Calculated properties

| compound | system | method | remark | result |
|---|---|---|---|---|
| amorphous In-Ga-O with In:Ga = 1:2 | Ga atom (bonded to 4 O; 3.58 Å from the defect) at interstitial H (charge -1; as H on metal; nearest metals Ga at 1.7 Å, Ga at 1.9 Å, In at 3.3 Å, Ga at 3.4 Å and Ga at 3.4 Å) | LAK on r2SCAN geometries | such values missed their lab check; a learned potential made the glass; usually not the lowest form at this charge | ⁷¹Ga quadrupole coupling constant (C_Q) 14.1 MHz |
| breaking of the Si-Ge bond in a cluster model of SiGe, Si(GeH$_{3}$)(SiH$_{3}$)(OH)-GeH$_{3}$, on reaction with HF in the aqueous phase | 3 further explicit waters, etchant at 1 mol/L, associative path | PBE0-D3(BJ)/SMD//B3LYP-D4 | this method missed its lab check; the change with temperature is unreliable; ωB97M-V's barriers for Ge and SiGe are far above those from measured etch rates | log10 of the Eyring rate constant per bond (s⁻¹) at 80 °C and 1 M etchant -0.1 |
| SiH3SiH2SiH2 adsorbed on Co/Si-terminated CoSi(100) precovered with 4.3 PF3 per nm² | 1.17 nm² cell | optB88-vdW//rev-vdW-DF2 | the same calculation in rev-vdW-DF2 missed its lab check on clean surfaces; an adsorbed state may be short-lived | formation energy referenced to gas-phase SiH$_{4}$ and H$_{2}$ -0.85 eV |
| amorphous In-Zn-O with In:Zn = 5:1 | O atom (bonded to 4 In; 3.48 Å from the defect) at interstitial H (charge -1; as a hydroxyl; nearest metals In at 2.6 Å, In at 2.8 Å, In at 2.8 Å, In at 2.8 Å and In at 2.8 Å) | LAK on r2SCAN geometries | such values missed their lab check; a learned potential made the glass; it may ionize in a larger cell; metals trap two of the electrons, and in HSE06 such forms are almost never as stable as charge +1; includes a lasting rearrangement of the glass; the sign means little, as η is near 1 | nuclear quadrupole coupling constant C_Q of ¹⁷O -1.75 MHz |
| the third transition state in the aqueous cleavage of the Si-O bond of Si(OSiH3)2(CH3)-OSiH3 (a cluster model of a low-k organosilicate) by HF with H3O⁺ | 3 further explicit waters, etchant at 1 mol/L, its parts already together, associative path; at this point: Si-O breaks | ωB97M-V/SMD//B3LYP-D4 | - | Si–O(leaving group) Wiberg bond index 0.23; partial charge on the central Si from IAO population analysis 1.81 e; q$_{IAO}$(leaving O) -0.86 e |
| bare Ge(100), with buckled dimers (p(2×2)) | Sn atom (bonded to 4 N) of intact adsorbed Sn(NMe2)4, coverage 0.78 per nm² | r2SCAN ΔSCF on r2SCAN+rVV10 geometries | not checked against measurements; at best metastable, as a reacted form is lower; less sure, as electrons probably drifted into a level that the hole pulls down | core-level Sn 3d5/2 binding-energy shift relative to Sn bonded to 4 N in gaseous Sn(NMe2)4 -0.46 eV; final-state (screening) part of the Sn 3d5/2 shift (relative to Sn bonded to 4 N in gaseous Sn(NMe2)4) -2.73 eV |
| pristine m-HfO$_{2}$($\bar{1}$11) surface | band of the symmetric C-H stretch of CH3 bonded to Si (the higher in wavenumber of 2 such; 2 modes per cell) at the reacting site after the step SiMe3Cl → SiMe3* + Cl*, 1.3 nm² cell | r2SCAN+rVV10 | such values missed their lab check in r2SCAN+rVV10; the product may have lower forms | intensity-weighted average harmonic wavenumber 3010 cm^-1; anharmonic wavenumber estimated from a Morse potential 2883 cm^-1; harmonic wavenumber with deuterium substituted for hydrogen 2162 cm^-1 |
| gaseous SiI(NMe2)3 | name: tris(dimethylamino)iodosilane | binary-encounter-Bethe (BEB) theory on Hartree-Fock orbitals with an ωB97M-V threshold | this method missed its lab check | σ$_{max}$ (total electron-impact ionization) 30.5 Å² |
| clean Ta(110) | ordered monolayer of the thiol C6H5F9S (R-SH → RS* + ½ H2, R = 1H,1H,2H,2H-perfluorohexyl), 3.72 molecules per nm², 2 per cell | rev-vdW-DF2 | - | gauche defect count of the molecular tails 0 per cell; average number of bonds anchoring the adsorbate to the surface 4 per molecule; mean S_ads–Ta_surf bond length 2.58 angstrom |
| amorphous multicomponent oxide with In, Ga and Zn cations in a mole ratio of 1:4:1 | O atom (bonded to 1 In and 3 Ga; to 1 In and 2 Ga without the defect; 3.44 Å from the defect) at an O vacancy (charge 0; the missing O was bonded to 2 Ga; nearest metals Ga at 1.7 Å, Ga at 1.7 Å, Zn at 2.7 Å, Ga at 2.9 Å and Zn at 3.1 Å) | r²SCAN | not checked against measurements; a learned potential made the glass; with the core hole its sign may differ | initial-state contribution to the O 1s binding energy shift from the average over O atoms in the defect-free film 0.01 eV; initial-state oxygen 1s core-electron binding energy minus that of the same atom without the defect -0.05 eV |
| wurtzite aluminium nitride | Hf-for-Al substitution next to an Y-for-Al substitution, charge 0, spin 1/2, about C1 symmetry, nucleus: N with 3 Al at 1.87 to 1.89 Å and 1 Hf at 2.10 Å, 2.1 Å from the atom with the most spin | DD-PBE0 on HSE06 geometries | - | isotropic hyperfine parameter A$_{iso}$ of ¹⁴N 11.3 MHz; dipolar hyperfine coupling T of ¹⁴N (A∥ = A$_{iso}$ + 2T) 1.62 MHz; ¹⁴N nuclear quadrupole coupling constant -0.93 MHz; spin density integrated over the atom's Voronoi cell 0.035 electrons |
| a-InGaZnO$_{4}$ (6.9 OH/nm²) | N atom (in C6H16N2Zr; bonded to 2 C and Zr; one of 2 alike) of the adsorbed product of the step O-H* + O-Zr(NEtMe)3* → (O)2Zr(NEtMe)2* + HNEtMe (earlier: Zr(NEtMe)4 binds at O-H and loses NEtMe as HNEtMe), coverage 0.86 per nm² | PBEsol ΔSCF on r2SCAN+rVV10 geometries | not checked against measurements; one small patch, and a learned potential made the glass; the surface is metastable, as it has a lower form; the product may have lower forms | N 1s binding energy shift relative to N bonded to 2 C and Zr in gas-phase TEMAZ -0.51 eV |